Computed values

Ge(100)-2×1 surface saturated with H–Ge–Ge–OH dimers, all oriented the same way within a row, surface Ge atom (bonded to 3 Ge, and to O of the adsorbate; 2.8 Å below the adsorbate-free surface's top heavy atom) beside reacted O3 (split into O (on Ge) and O2 (on Ge)), coverage 0.78 per nm²
functional: PBEsol ΔSCF on r2SCAN+rVV10 geometries
remark: a 3p hole stands in for the 3d one; other products may be lower
core-level Ge 3d5/2 binding energy (from the vacuum level of the adsorbate-free surface, calibrated to one measured line): 34.32 eV
core-level Ge 3d5/2 binding-energy shift (relative to the substrate's own line): 0.45 eV

Cl-terminated Si0.5Ge0.5(100)-(2×1) (one Cl per dimer atom), surface Ge atom (bonded to Cl and Si, and to F and N of the adsorbate; 1.2 Å below the adsorbate-free surface's top heavy atom) beside reacted NF3 (split into FN (on Ge and Si), F (on Si) and F (on Ge)), coverage 0.82 per nm²
functional: PBEsol ΔSCF on r2SCAN+rVV10 geometries
remark: one random arrangement of the alloy; a 3p hole stands in for the 3d one; other products may be lower
core-level Ge 3d5/2 binding energy (from the vacuum level of the adsorbate-free surface, calibrated to one measured line): 36.55 eV
core-level Ge 3d5/2 binding-energy shift (relative to the substrate's own line): 1.59 eV